## YTaN2 in Pnma
r2SCAN+SOC results
remark: doubtful: it includes the strain energy of another functional's geometry
E_form: -1.6 eV/atom

## MgTiO₃ in P1̄, triclinic, (0 1 0) facet, 9.7 Å thick
DFT (PBEsol) results
EA: 4.0 eV

## ScSb₅Se₃Te₆ in Cm, monoclinic
MACE-MPA-0+D3(BJ) (machine-learned potential) results
lowest zone-centre optic mode frequency (negative when imaginary): 35.59 cm⁻¹

## Ba₃Sr₃TiO₈ in C2/m, monoclinic
HSE06 hybrid DFT results
remark: doubtful: two programs disagree under PBEsol
calculated energy band gap: 3.8 eV

## LiSbSe₂ in I4₁/amd, tetragonal
DFT-LDA results
calculated energy band gap: 0.0 eV

## HfNbTe₄ in P3̄m1, trigonal, Bi at the Nb position, substituted fraction x = 1/4
HSE06+D3(BJ) results
remark: doubtful: it includes the strain energy of another functional's geometry
energy of substitution: 1.8 eV

## Y₄SeS₂ in R3̄m, rhombohedral, (112̄0) facet, 7.7 Å thick
BEEF-vdW results
remark: doubtful: it includes the strain energy of another functional's geometry
E_surf: 1.0 J/m2

## PdPt₂Sb₂ in R3̄m, rhombohedral, Si at the Sb position, substituted fraction x = 1/14
MS1 results
remark: doubtful: it includes the strain energy of another functional's geometry
energy of substitution: 0.1 eV

## ScBi₃O₆ in P2₁/c, monoclinic, neutral O vacancy (site 1 of 3), 40-atom simulation cell, with respect to the elemental phases
HSE06 hybrid DFT results
remark: doubtful: it includes the strain energy of another functional's geometry
formation enthalpy: 3.5 eV

## PdNiF₆ in R3̄, rhombohedral, (101̄0) facet, 7.1 Å thick
BEEF-vdW results
calculated energy band gap: 0.0 eV

## Pd₅AgSi in P4/mmm, tetragonal, Cd at the Ag position, substituted fraction x = 1/4
r2SCAN meta-GGA results
a: 3.959 angstrom
c: 6.901 angstrom
average distance from the dopant site to its 12 nearest neighbors: 2.841 angstrom
ΔV_atom/V_atom: 0.394 %

## Ba2GeNAs in P21/m, (010) surface, 6.3 Å film
DFT (PBEsol) results
ionization potential (IP): 2.8 eV

## Sc₈As₄S₃ in C2/m, monoclinic, neutral As on the S site (site 1 of 2), 30-atom simulation cell, with respect to the elemental phases
DFT (PBEsol) results
formation enthalpy: 1.3 eV

## NbV₃S₈ in Imm2, orthorhombic
r2SCAN+D3(BJ) results
magnetic moment per atom: 0.3 Bohr magnetons per atom

## Hf₄Ir₃Cu in I4/mmm, tetragonal, Zr at the Hf position, 5% Zr substitution
DFT (PBEsol) results
density of states N(E) averaged over approximately EF ± 0.4 eV: 0.608 states/eV per atom

## BaHo₂PdO₅ in P4/mbm, tetragonal, (1 0 1) facet, 4.3 Å thick
PET-OMat-S (machine-learned potential) results
E_surf: 1.0 J/m2

## Ni₂Se₃ in R3̄c, rhombohedral, (101̄1) facet, 10.0 Å thick
AM05 results
electron work function: 5.1 eV

## 4H-ZnS, Ge at the S position (site 1 of 2), substituted fraction x = 1/16
HSE06 hybrid DFT results
remark: doubtful
calculated max. energy gap near EF: 1.118 eV
net spin magnetization integrated over the cell: 0.500 Bohr magnetons
maximum local spin moment: 0.153 Bohr magnetons
measured: undoped ZnS (4H, P63mc): band gap 3.85 eV

## CoTl2GeO6 in R3, Si substituting for Tl (site 2 of 2), 1 in 8
HSE06 hybrid DFT results
density of states N(E) averaged over approximately EF ± 0.4 eV: 0.042 states/eV per atom
spin polarization ratio near the Fermi energy: -5.02 %
net spin magnetization integrated over the cell: 11.94 Bohr magnetons
maximum local spin moment: 2.680 Bohr magnetons

## tetragonal scheelite BiVO₄
sX-LDA results
calculated max. energy gap near EF: 3.236 eV
calculated electronic gap between occupied and empty levels: 3.236 eV

## ZnGaAlSe3Te in P1, neutral Zn-on-Ga antisite, 35-atom cell, from the pure elements
MACE-MPA-0 (machine-learned potential) results
formation enthalpy: 0.3 eV

## Zr₅Fe₄Rh in P4/mmm, tetragonal
DFT-LDA results
density of states N(E) averaged over approximately EF ± 0.2 eV: 0.692 states/eV per atom
spin polarization ratio near the Fermi energy: 31.33 %
maximum local spin moment: 0.566 Bohr magnetons

## SrIn₂Bi, (100)-cut slab, ~10 Å thick, indexed on the ordered crystal's axes, outermost In replaced by Ga
DFT (PBEsol) results
density of states N(E) averaged over approximately EF ± 0.2 eV: 0.368 states/eV per atom

## TiRh₄Al₃ in P4/mmm, tetragonal, neutral Al vacancy (site 2 of 3), 32-atom simulation cell, with respect to the elemental phases
r2SCAN meta-GGA results
formation enthalpy: 2.4 eV

## TaW in Fd3̄m, cubic, (1 1 0) facet, 9.1 Å thick
HSE06 hybrid DFT results
density of states N(E) averaged over approximately EF ± 0.2 eV: 0.655 states/eV per atom

## CuAlTe₂ in I4̄2d, tetragonal, Pb at the Al position, substituted fraction x = 1/8
r2SCAN meta-GGA results
energy of substitution: 1.4 eV

## Mg4Ag5Zn, (110) film, about 9 Å thick
HSE06 hybrid DFT results
calculated energy band gap: 0.0 eV

## Sr₂LaRh in R3m, rhombohedral
r2SCAN+SOC results
density of states N(E) averaged over approximately EF ± 0.2 eV: 0.704 states/eV per atom
⟨vF⟩: 2.728 10⁵ m/s

## MgO₂ in Pa3̄, cubic, Ta at the Mg position, substituted fraction x = 1/8
GAM results
remark: doubtful: the cell isn't fully relaxed
net spin magnetization integrated over the cell: 3 Bohr magnetons
maximum local spin moment: 0.665 Bohr magnetons

## Au₂Cu₂SnSb in I4mm, tetragonal, neutral Au vacancy (next to 1 Au, 4 Cu, 4 Sb and 1 Sn), 30-atom simulation cell, with respect to the elemental phases
SCAN+rVV10 results
remark: doubtful: it includes the strain energy of another functional's geometry
formation enthalpy: 1.1 eV

## Ta₂RuAl₃ in P6₃/mmc, hexagonal
MACE-MPA-0 (machine-learned potential) results
E_form: -0.4 eV/atom

## ordered Mg₀.₄Hg₀.₂Zn₀.₄Te in Imm2, orthorhombic, (1 0 0) facet, 4.4 Å thick
DFT (PBEsol) results
ionization potential (IP): 5.5 eV